Formula	Space group	Theory	Remark	Maximum zone-center phonon frequency (no LO-TO splitting) [1/cm]
NaBeBO3	Cc	r2SCAN+rVV10	without LO-TO splitting	1383
TiPdCa<sub>2</sub>O<sub>6</sub>	C2/m	DFT-r2SCAN	without LO-TO splitting	718
KHgC<sub>2</sub>N<sub>2</sub>I	Cmcm	r2SCAN+rVV10	without LO-TO splitting	2240
NbO<sub>4</sub>Cl	Cc	r2SCAN+rVV10	without LO-TO splitting	939
Na2TiO3	C2/c	DFT-r2SCAN	without LO-TO splitting	801
Rb<sub>2</sub>C<sub>4</sub>O<sub>8</sub>	C2/m	DFT-HSE06	without LO-TO splitting	2427
VBO<sub>4</sub>	I-4	DFT-r2SCAN	without LO-TO splitting	1068
Nb<sub>2</sub>BaO<sub>3</sub>N<sub>2</sub>	C2/m	r2SCAN+rVV10	without LO-TO splitting	827